Compound & Symmetry & System & Theory & Remark & Result & measured \\
\hline
Ga2Al3As5 & Cm & - & DFT (PBEsol) & without LO-TO splitting & highest-frequency Γ mode without LO–TO splitting 363 cm⁻¹ & - \\
HfO2 & Pca21 & uniaxially strained by -2.25% along [001] & HSE06 hybrid DFT & - & lattice parameter along the a axis 5.268 Å; unit-cell parameter b 5.062 Å; c-axis lattice parameter 4.948 Å; ρ_calc 10.60 g/cm3; average nearest-neighbour interatomic distance 2.059 Å; shortest center-to-vertex distance in the O coordination polyhedron 2.034 Å & unstrained HfO2 (phase not stated): density = 10.2 g/cm³ \\
Al2GeS & I-42d & 4 GPa & TASK & - & average electron effective mass 0.29 m₀ & - \\
La2Cu3ZnSn4 & P-4m2 & - & mBEEF & - & mean density of states in a window of roughly ±0.2 eV centred on E_F 0.299 states/eV per atom & - \\
Sr2TeSeV4O16 & C2/m & - & LAK & - & calculated band gap 1.7 eV & - \\
KFeO3 & R-3 & - & HSE06 hybrid DFT & - & net magnetization 0.0 μB per atom & - \\
Ga2Al4P3Sb3 & P-4m2 & -2.4% biaxial strain in the (001) plane & r2SCAN meta-GGA & - & calculated minimum direct band gap 0.804 eV & - \\
Cs2NaInClF5 & I4mm & - & HSE06 hybrid DFT & - & calculated minimum direct band gap 5.987 eV & - \\
VAu & R-3m & - & r2SCAN meta-GGA & - & bulk modulus B_0 189 GPa & - \\
C4H9NO2Se & P-1 & - & TASK & - & calculated minimum direct band gap 5.106 eV & - \\
MgHg3S2Se2 & R-3m & - & HSE06 hybrid DFT & doubtful: it includes the strain energy of another functional's geometry & enthalpy of formation -0.4 eV/atom & - \\
Ca2Ta3O8 & C2/m & - & DFT (PBEsol) & - & V/N 13 Å³/atom & - \\
Ag2ZnF4 & Aem2 & - & PET-MAD-S 1.6 (machine-learned potential) & - & enthalpy of formation -1.6 eV/atom & - \\
MnCoC2 & Pm & - & MS-B86bl & - & V/N 8 Å³/atom & - \\
A-type Y2O3 & - & uniaxially strained by -1.2% along [1-100] & HSE06 hybrid DFT & - & calculated band gap 5.8 eV & unstrained Y2O3 (Ia-3): band gap = 5.6 eV (approximate value) \\
GeSeTe & Immm & 4.5 GPa & r2SCAN+D3(BJ)-ATM & - & V/N 27 Å³/atom & - \\
ZrNbGa & I4/mmm & - & HSE06 hybrid DFT & - & mean density of states in a window of roughly ±0.2 eV centred on E_F 0.662 states/eV per atom & - \\
LuZrNO2 & Imma & - & r2SCAN meta-GGA & - & enthalpy of formation -2.9 eV/atom & - \\
ZrNbN & P4/nmm & - & r2SCAN meta-GGA & - & lattice parameter along the a axis 3.326 Å; c-axis lattice parameter 7.842 Å; ρ_calc 7.586 g/cm3; average nearest-neighbour interatomic distance 2.179 Å & - \\
CoNiIr & P3m1 & - & DFT (PBEsol) & - & enthalpy of formation 0.1 eV/atom & - \\
Nb3MoCu2Al6 & P3m1 & +4.5% [11-20]/[0001] shear strain & HSE06 hybrid DFT & - & mean density of states in a window of roughly ±0.4 eV centred on E_F 0.235 states/eV per atom & - \\
Fe2ZnSi & P4/mmm & uniaxially strained by +3% along [001] & DFT (PBEsol) & - & V/N 11 Å³/atom & - \\
C11b Cr2Al & I4/mmm & uniaxially strained by +1.5% along [001] & DFT-LDA & - & V/N 12 Å³/atom & - \\
SrTaNO2 & Ima2 & - & DFT-LDA & - & average electron effective mass 0.47 m₀ & - \\
Hf2MnPt9 & P4/mmm & - & r2SCAN meta-GGA & - & V/N 16 Å³/atom & - \\
VFeCoGa & F-43m & -0.8% uniaxial strain along [001] & DFT (PBEsol) & - & net magnetization 0.2 μB per atom & - \\
C6H18B3Cl6N3Ge3 & R3c & - & HSE06+D3(BJ) & without LO-TO splitting & highest-frequency Γ mode without LO–TO splitting 3622 cm⁻¹ & - \\
BaCaZn2 & R3m & - & r2SCAN+SOC & - & enthalpy of formation -0.2 eV/atom & - \\
Ba2Cu2AsSbF2 & P4mm & -2.4% biaxial strain in the (001) plane & r2SCAN meta-GGA & - & lattice parameter along the a axis 4.222 Å; c-axis lattice parameter 9.578 Å; ρ_calc 6.189 g/cm3; average nearest-neighbour interatomic distance 2.545 Å; shortest center-to-vertex distance in the F coordination polyhedron 2.608 Å; largest F–ligand distance in the first coordination shell 2.654 Å & - \\
AgAlO2 & Pna21 & +1.5% uniaxial strain along [010] & r2SCAN meta-GGA & - & median energy of optical excitations 8.386 eV; total energy per atom referenced to zero strain 0.860 meV/atom; uniaxial tensile stress (negative in compression) 1.542 GPa & - \\
Hf2Mn3Ir & R-3m & magnetic configuration: parallel & MS-B86bl & - & net magnetization 0.8 μB per atom & - \\
Mn3Fe2Co2 & R3m & -0.5% biaxial strain in the (0001) plane & HSE06 hybrid DFT & - & calculated band gap 0.0 eV & - \\